DFT results

1. B19 MoRh: HSE06 hybrid DFT electronic DOS in a window of about ±0.2 eV centered on the Fermi energy 0.586 states/eV per atom, average Fermi velocity 7.009 10⁵ m/s
2. HfN3TiV (P3m1): r2SCAN meta-GGA electronic DOS in a window of about ±0.2 eV centered on the Fermi energy 0.495 states/eV per atom